Calculated properties

With hybrid DFT (HSE06), we obtain for a substitutional As impurity at the N site in Ba4BrFN2 (R-3m) (1 in 8) a theoretical widest gap near the Fermi level of 1.824 eV and a theoretical gap between filled and empty levels of 1.824 eV.
With DFT (r2SCAN), we obtain for Hf5Zn (Cmmm) a lattice constant a of 4.379 Å, a lattice constant b of 13.02 Å and a lattice constant c of 4.366 Å.
With r²SCAN+D3(BJ), we obtain for a 2D form of Bi5S2SbTe7 (Cm) (1 layer) an ionization energy of 5.62 eV.
With rev-vdW-DF2, we obtain for the IrTi4Zr (100) surface (C2/m) (8.1 Å film) a work function of 3.48 eV.